Calculated properties

Calculations on delta-HAlO2 (space group Pmn2_1) with AM05 yield a theoretical E_gap of 5.67 eV.
With DFT-HSE06, we obtain for YScGaN3 (space group P3m1) (on the lattice of YScInN3) a theoretical E_gap of 1.96 eV.
Calculations on PbCl2 (space group P-3m1) with PBE0@PBE yield a theoretical E_gap of 4.37 eV. Experimentally, PbCl2 (orthorhombic, Pnma) has a band gap of 4.86 eV (5 K, from n=1 and n=2 excitons, assumed hydrogenic, exciton series).
Calculations on Tl2ZnTiS4 (space group C2/m) with GLLB-SC yield a theoretical E_gap of 1.03 eV.